{"compound": "sodium gold fluoride NaAuF4", "space_group": "I4/mcm", "method": "DFT-r2SCAN", "electric field gradient (EFG) V_zz at sodium nuclei [×10²¹ V/m²]": 0.46, "sodium electric field gradient (EFG) asymmetry parameter": 0.00, "Na quadrupolar coupling constant C_Q (absolute value) [MHz]": 1.15, "highest Na NQR frequency [MHz]": 0.576, "electric field gradient (EFG) V_zz at fluorine nuclei [×10²¹ V/m²]": 21.7, "fluorine electric field gradient (EFG) asymmetry parameter": 0.08}
{"compound": "Pb4Cu(SO4)2(OH)6", "space_group": "P-1", "method": "DFT-r2SCAN", "net spin moment [μB per atom]": 0.0}
{"compound": "NaMoO5P", "space_group": "C2/c", "method": "r2SCAN+U", "hole mass parallel to the c-axis [mₑ]": 0.14}
{"compound": "Pd4BBi", "space_group": "C2/c", "method": "DFT-r2SCAN", "Bi quadrupolar coupling constant C_Q (absolute value) [MHz]": 201, "highest Bi NQR frequency [MHz]": 33.0}
{"compound": "cesium tin chloride Cs3Sn4Cl12", "space_group": "Im-3m", "method": "r2SCAN+rVV10", "shortest Sn–Cl bond length [angstrom]": 2.71, "shortest Cs–Cl bond length [angstrom]": 3.75}
{"compound": "Mg2Pd2Zn intermetallic", "space_group": "Immm", "method": "DFT-r2SCAN", "electric field gradient (EFG) V_zz at magnesium nuclei [×10²¹ V/m²]": -1.34, "magnesium electric field gradient (EFG) asymmetry parameter": 0.48, "Mg quadrupolar coupling constant C_Q (absolute value) [MHz]": 6.45, "highest Mg NQR frequency [MHz]": 1.86, "electric field gradient (EFG) V_zz at palladium nuclei [×10²¹ V/m²]": -12.7, "palladium electric field gradient (EFG) asymmetry parameter": 0.44}
{"compound": "uranium tungsten carbide U2W2C3", "space_group": "C2/m", "method": "DFT-r2SCAN", "ρλ along the worst axis [×10⁻¹⁶ Ω m²]": 32.9}
{"compound": "Ca2LaAlO", "space_group": "P4/mmm", "method": "DFT-r2SCAN", "density of states at the Fermi energy [per eV per atom]": 0.15}